{"compound": "(110)-oriented tetragonal Cu7Ag surface", "space_group": "P4/mmm, tetragonal", "system": "7.4 Å film", "method": "PET-OMat-S (machine-learned potential)", "surface energy per unit area [J m-2]": 1.36}
{"compound": "HfZrGa2", "space_group": "I41md", "system": "(110) surface, 4.1 Å film", "method": "LDA", "density of states N(E) averaged over approximately EF ± 0.2 eV [states/eV per atom]": 1.127}
{"compound": "tetragonal NiIr2O6", "space_group": "P42/mnm, tetragonal", "method": "r2SCAN", "magnetization M [Bohr magnetons per atom]": 0.18}
{"compound": "monoclinic W4NbTa2", "space_group": "Cm, monoclinic", "system": "Hf atom occupying a Ta lattice site (8-fold site), 1 in 8", "method": "r2SCAN", "ΔE_sub [eV]": 0.74}
{"compound": "(11-20)-oriented rhombohedral InAuPd2Sc4 surface", "space_group": "R-3m, rhombohedral", "system": "4.7 Å film", "method": "r2SCAN", "average nearest-neighbour interatomic distance [Å]": 2.682, "film thickness t from the outermost nuclear positions [Å]": 2.889, "shortest nearest-neighbor distance [Å]": 2.589}
{"compound": "Ge2Bi2Te5", "space_group": "R3m", "method": "HSE06", "calculated largest energy gap near the Fermi level [eV]": 0.445, "calculated energy gap between occupied and unoccupied states [eV]": 0.445}
{"compound": "monoclinic In3Y2LaTe6", "space_group": "C2/m, monoclinic", "system": "Bi atom occupying a Te lattice site (site 2 of 2), 1 in 18", "method": "WC", "calculated energy gap between occupied and unoccupied states [eV]": 0.000}
{"compound": "TiRuAl2", "space_group": "F-43m", "method": "DD-r2SCANH", "calculated largest energy gap near the Fermi level [eV]": 0.774, "calculated energy gap between occupied and unoccupied states [eV]": 0.774}
{"compound": "trigonal Ga2Mn2Ge", "space_group": "P-3m1, trigonal", "system": "neutral Ge interstitial, 30-atom cell, from the pure elements", "method": "vdW-DF-cx", "remark": "doubtful: it includes the strain energy of another functional's geometry", "E_f [eV]": 1.05}
{"compound": "(10-10)-oriented trigonal Ga2ZnY3 surface", "space_group": "P-3m1, trigonal", "system": "8.6 Å film", "method": "r2SCAN", "electron work function [eV]": 3.37}
{"compound": "tetragonal La4PSe2S", "space_group": "I4/mmm, tetragonal", "method": "r2SCAN", "density of states N(E) averaged over approximately EF ± 0.4 eV [states/eV per atom]": 0.492, "arithmetic mean of the Voigt and Reuss shear moduli [GPa]": 42.02, "VRH-averaged elastic modulus E [GPa]": 106.5, "c11 [GPa]": 185.3, "c12 [GPa]": 22.84, "c13 [GPa]": 23.06}
{"compound": "(100)-oriented tetragonal CuRhTi6 surface", "space_group": "I4/mmm, tetragonal", "system": "4.3 Å film", "method": "r2SCAN", "electron work function [eV]": 4.05}